Calculated properties

## tetragonal ScCuMnGe2 in I-4m2
PET-OMat-S (machine-learned potential) results
average volume per atom: 16.2 Å³ per atom

## L12 Ni3In
PET-OMat-S (machine-learned potential) results
average volume per atom: 13.0 Å³ per atom

## monoclinic Ba4FeCuO6 in C2/m
PET-OMat-S (machine-learned potential) results
average volume per atom: 18.2 Å³ per atom

## InAl3P2SbAs in Cm
DFT-r2SCAN results
average volume per atom: 24.4 Å³ per atom